Computed values

compound & system & method & remark & C_Q(⁶⁷Zn) [MHz] & EFG asymmetry parameter η \\
\hline
a-InGaZnO4 (low density, 5.24 g/cc) & Zn atom (bonded to 4 O at 1.89 to 2.10 Å), defect-free, quenched sample 3 & r2SCAN & such values missed their lab check; a learned potential made the glass & 24.1 & 0.70 \\